{"compound": "orthorhombic Ti3Y2O9", "space_group": "Pnma, no. 62", "method": "r²SCAN", "bulk modulus [GPa]": 179}